Simulation summary

alpha-Sn (Fd-3m) by GFN1-xTB (tight binding) → relative energy ΔE (β-Sn structure = 0) 642.6 meV per atom